DFT results

Crystal	System	Method	Shortest bond distance around C in the more stable domain [angstrom]	Q$_{B}$(C), lower-energy domain [e]
(Si_Al, C_N) defect pair at the 180° domain wall parallel to (10$\bar{1}$0) in hexagonal wurtzite AlN	zigzag polarity-inversion boundary IDB*, defect charge 0, crystal coordinates (0.333, 0.667, 0) and (0.333, 0.667, -0.5) on the nonpolar parent's axes, one defect per 93 Å² of interface	r²SCAN+rVV10	1.79	-3.05